Task: estimate the DD-r2SCANH with spin-orbit coupling result for TaAlCd<sub>2</sub>O<sub>6</sub> [R-3].
Answer: excess of the least direct gap over the band gap by DD-r2SCANH 0.00 eV

Task: estimate the r2SCAN result for FeZrP [P-62m] (treated as non-magnetic).
Answer: formation energy -0.89 eV per atom

Q: What does r2SCAN give for Rh<sub>4</sub>Rb<sub>2</sub>SiAs<sub>3</sub> [Amm2]?
A: The bulk modulus is 52 GPa.

Task: estimate the r2SCAN result for Os<sub>6</sub>Ta<sub>2</sub>Sc<sub>6</sub>SrBaSb<sub>2</sub> [P4mm].
Answer: volume 21.6 Å³ per atom